First-principles data

the gas-phase dissociative electron attachment e⁻ + InMe2(nPr) → InMe2 + nPr⁻ by ωB97M-V//ωB97X-D3(BJ) (remark: not checked against measurements) => thermodynamic threshold energy at 0 K 2.62 eV
anatase TiO<sub>2</sub> co-doped with 1 In and 1 Ta on Ti sites per 8 formula units, lowest arrangement found, stress-free by r2SCAN+rVV10 (remark: this method missed its lab check; these methods wrongly put other TiO2 phases below rutile) => E<sub>rel</sub> (rutile reference) 24.4 meV per formula unit